Computed values

[DFT (LDA)] ordered Ge1.5Si1.5N4 (No. 6): E_f = -1.0 eV/atom
[PET-MAD-S 1.6 (machine-learned potential)] Pt2SSeTe2 (No. 156) (remark: doubtful: it includes the strain energy of another functional's geometry): E_f = -0.4 eV/atom
[DFT (r2SCAN)] 3R-CaSi2 (R-3m), Ga substituting for Si, under -1.2% of biaxial strain in the (0001) plane, 1 in 32: D(E) averaged from about 0.4 eV below to about 0.4 eV above E_F = 0.145 states/eV per atom
[WC] (100)-oriented CaCoNiAs2 surface (No. 119), 8.0 Å thick layer: D(E) averaged from about 0.2 eV below to about 0.2 eV above E_F = 0.686 states/eV per atom
[WC] (0001)-oriented GaAlO3 surface (No. 148), 17.9 Å thick layer: ionization potential = 6.6 eV
[DFT (LDA)] MnFeNi2 (P4/mmm) (remark: doubtful: it relaxed to a cell whose proportions differ from the given one's by over 8%): D(E) averaged from about 0.4 eV below to about 0.4 eV above E_F = 1.155 states/eV per atom, near-E_F spin polarization = 19.68 %, maximum local spin moment = 2.658 μ_B
[PBEsol+D3] (100)-oriented ordered Ge0.5Si0.5O2 surface (No. 65), 15.2 Å thick layer: electron affinity = 5.1 eV
[SevenNet-0 (machine-learned potential)] RbHgF3 (No. 221): polycrystalline longitudinal elastic wave velocity v_l = 3.345 km s⁻¹, shear sound speed (polycrystalline) = 1.590 km s⁻¹, θ_D from the mean sound velocity = 196.6 K
[PBE+D3(BJ)] MoReS2Se2 (P1), P substituting for S (site 4 of 4), 1 in 8: D(E) averaged from about 0.4 eV below to about 0.4 eV above E_F = 0.333 states/eV per atom
[DFT (PBEsol)] Mg2CdO3 (No. 71): volume per atom = 11 Å^3/atom
[r²SCAN+D3(BJ)] BiSbSe3 (No. 160), sheet, 2L: cleavage energy = 0.3 J m-2
[DFT (PBEsol)] (11-20)-oriented ordered Si0.5Ge0.5 surface (No. 166), hydrogen-terminated film, 3.9 Å thick: computed lowest direct bandgap = 2.048 eV
[rev-vdW-DF2] FeC2N2Te2 (No. 12), sheet, 2L (remark: doubtful): cleavage energy = 0.3 J m-2
[DFT (PBEsol)] Sn5SiGe6 (P31m): volume per atom = 27 Å^3/atom
[r²SCAN+D3(BJ)] 3R-niobium(IV) sulfide: E_f = -1.3 eV/atom [observed: NbS2 (phase not stated): formation enthalpy -356 kJ/mol (298.15 K)]
[hybrid DFT (HSE06)] (11-20)-oriented Cs2PdC2 surface (No. 164), 8.6 Å thick layer: ionization potential = 3.0 eV
[r²SCAN+D4] LiOH (P4/nmm) (remark: doubtful: it includes the strain energy of another functional's geometry): E_f = -1.7 eV/atom [observed: formation enthalpy -484.93 kJ/mol (298.15 K)]
[DFT (PBE)] ordered ZrS1.5Se0.5 (No. 156), I at the S position (site 1 of 3), 1/12 substitution (remark: doubtful: it includes the strain energy of another functional's geometry): substitution energy = 0.6 eV
[DFT (PBE)] GaAl4P4As (No. 8): cell length a = 13.02 angstrom, cell length b = 3.926 angstrom, length of lattice vector c = 9.614 angstrom
[DFT (r2SCAN)] TaVN (P4/nmm), (100) surface, 7.6 Å film: D(E) averaged from about 0.2 eV below to about 0.2 eV above E_F = 0.678 states/eV per atom
[DFT (PBE)] C49 titanium disilicide (No. 63): D(E) averaged from about 0.2 eV below to about 0.2 eV above E_F = 0.258 states/eV per atom
[DFT (PBE)] ordered Cd0.8Zn0.2Te (No. 44): frequency of the lowest Γ-point optical mode (negative values denote imaginary frequencies) = 30.32 1/cm
[DFT (PBE)] ZnS, (10-10) film, about 10 Å thick, with Te for the outermost S: average nearest-neighbor distance = 2.375 angstrom, z_max − z_min of the atomic positions = 9.174 angstrom, nearest-neighbour distance from a substitution site to the rest of the slab = 2.520 angstrom
[DFT (LDA)] ordered GaSe0.5S0.5 (No. 160), Cd at the Ga position (next to 1 Ga and 3 S), 25% Cd-doped (remark: doubtful): total magnetization of the cell = 0.000 μ_B, maximum local spin moment = 0.000 μ_B
[revPBE] Cs3TlPb4Br12 (Pm): harmonic mean of the directional hole effective masses = 3.132 m₀
[DFT (PBE)] ordered LiMg0.25Hg0.75 (No. 229): bulk modulus K = 31 GPa
[r²SCAN+D4] Cd2MgZnS3Te (No. 6), neutral vacancy on the Cd sublattice (next to 3 S and 1 Te), 32-atom simulation cell, with respect to the elemental phases (remark: doubtful: it includes the strain energy of another functional's geometry): E_form = 3.8 eV
[MS2] willemite-II Si3N4 (I-43d), S substituting for N, 1 in 16 (remark: doubtful): total magnetization of the cell = 0.482 μ_B, maximum local spin moment = 0.020 μ_B
[LDA+SOC] GeSb2Se4 (R3m), sheet, 1 layer (remark: doubtful: it includes the strain energy of another functional's geometry): E_f = -0.2 eV/atom
[DFT (LDA)] In3NAs2 (P3m1), (11-20) surface, 6.0 Å film: electron affinity = 4.8 eV
[PET-OMat-S (machine-learned potential)] (111)-oriented bcc elemental iron surface, 5.7 Å thick layer: E_surf = 2.8 J m-2 [observed: Fe (δ, Im-3m): mean surface energy 2.08 J/m² (solid at melting point)]
[DFT (PBE)] AgAlTe2 (P3m1), (11-20) surface, 8.8 Å film: electron affinity = 4.0 eV